First-principles data

compound	case	theory	remark	tungsten 4f7/2 core-electron binding energy shift (ΔCEBE) from W bonded to 6 Cl in gaseous WCl6 [eV]	core-hole screening part of the W 4f7/2 CLS relative to W coordinated to 6 Cl in an isolated WCl6 molecule [eV]
bare m-ZrO2(-111) surface	W atom (in Cl5W; bonded to 5 Cl, and to O of the surface) of reacted WCl6 (split into Cl5W (on O and Zr) and Cl (on Zr)), surface coverage 0.75 nm⁻²	r²SCAN ΔSCF on r²SCAN+rVV10 geometries	not checked against measurements; other products may be lower; less sure, as electrons probably drifted into a level that the hole pulls down; less sure for a transition metal in a compound	-1.94	-1.58